Ba2IrCuO6 [I4/m]
functional: DFT (LDA)
remark: doubtful
magnetic moment per atom: 0.00 μB per atom

Y2ScIn2(100) [P4/mbm], film thickness 15.6 Å
functional: r2SCAN+D3(BJ)
workfunction: 3.42 eV